K$_{2}$AlF$_{5}$ (space group P4/mmm, No. 123) by DD-RSH-CAM -> calculated band gap 13.73 eV